DFT results

When an O atom (neighbours Ga at 1.97 Å (which has 5 O), In at 2.10 Å (5 O), In at 2.29 Å (5 O), In at 2.33 Å (5 O)) in a-InGaO (In:Ga = 1:1) (defect-free, quenched sample 1, rearranged to a lower-energy structure, broadened by 1 eV, energy axis aligned to the experimental ZnO peak) is calculated with LAK with a full core hole on r²SCAN geometries (remark: not checked against measurements; a learned potential made the glass), the peak cross-section of the O K-edge absorption (1st of 4 peaks) is 0.82 Mb, the peak cross-section of the O K-edge absorption (2nd of 4 peaks) is 0.88 Mb, the peak cross-section of the O K-edge absorption (3rd of 4 peaks) is 0.71 Mb and the peak cross-section of the O K-edge absorption (4th of 4 peaks) is 0.73 Mb.
We ran PBEsol on HSE06 geometries on P on N's site next to interstitial H in wurtzite GaN (P63mc) (charge 0, spin 1/2, about Cs symmetry, nucleus: Ga with 4 N at 1.91 to 1.96 Å, 4.21 Å from the atom with the most spin, mean of 2 alike) (remark: this charge is never the stable one; the isotropic part lacks core polarization) and found that its isotropic ⁶⁹Ga hyperfine coupling a is 45.6 MHz and its axial ⁶⁹Ga hyperfine coupling b (A∥ = a + 2b) is 2.36 MHz.
When a substitutional Sn impurity at the Si site in beta-N4Si3 (charge state -2, Sn relaxed off-center, resembling an interstitial–vacancy pair) is calculated with r²SCAN + T-matrix (remark: not checked against measurements; the defect's scattering is probably a little low; a weak resonance can come from the cell's size; this method makes the pure crystal's conductivity far too high), the resonant phonon-scattering frequency is 3.2 THz.
We ran DFT-r2SCAN on Ta solute at the Σ7(21-30)[0001] STGB in hcp Ru (A = 0.61 nm² per solute) (remark: this method missed its lab check) and found that its segregation energy from a substitutional site in bulk Ru (negative if bound) (most stable site) is -1.02 eV.